Simulation summary

[DD-r2SCANH with spin-orbit coupling] HfW2O8 (C2/c, No. 15): theoretical energy gap = 5.97 eV
[r2SCAN+rVV10] RbPbI3 (Pnma, No. 62): crystallographic density D_x = 5.28 g/cm3, formation energy ΔE_cp relative to the most competing phases = -15 meV per atom, E_coh per atom = 2.81 eV/atom